Simulation summary

B2GP-PLYP-D3(BJ)//ωB97X-D3(BJ) predicts that gaseous Zr(NHMe)(OMe)3 (name: trimethoxo(methylamido)zirconium) (remark: not checked against measurements) has an ionization energy without geometry relaxation of 8.14 eV and an adiabatic ionization potential of 7.46 eV.

ωB97M-V//ωB97X-D3(BJ) gives gaseous Sn(NH2) (name: amidotin) (remark: not checked against measurements) an ionization energy without geometry relaxation of 6.61 eV, an adiabatic ionization potential of 6.58 eV, an EA (vertical) of 0.33 eV, an EA (adiabatic) of 0.52 eV and an anion vertical detachment energy of 0.73 eV.